With HSE, we obtain for Co on C's site in C [Fd-3m] (charge -1, spin 1, about C3v symmetry, nucleus: C with 4 C at 1.53 to 1.55 Å, 3.86 Å from the atom with the most spin, mean of 3 alike) a carbon-13 contact hyperfine coupling of 4.65 MHz, a dipolar part of the ¹³C hyperfine interaction, (A∥ − A_iso)/2 of 0.62 MHz, a Voronoi spin population of the atom of 0.008 electrons, an atomic s spin population ρ_s (PAW sphere) of 0.001 electrons and a PAW-sphere p spin population of the atom of 0.004 electrons. Calculations on the complex formed by a vacant Si site and a substitutional B impurity at the Si site (Va_Si–B_Si) in zinc-blende carborundum (3C polytype, charge -1, spin 1, about Cs symmetry, nucleus: C with 3 Si at 1.84 to 1.85 Å, 3.4 Å from the atom with the most spin, mean of 2 alike) with r2SCAN on HSE06 geometries (remark: the ground state is unsure; may be spin-contaminated; in a test radical the isotropic part was over 25% off the all-electron value) yield a carbon-13 contact hyperfine coupling of 79.4 MHz and a dipolar part of the ¹³C hyperfine interaction, (A∥ − A_iso)/2 of 29.9 MHz.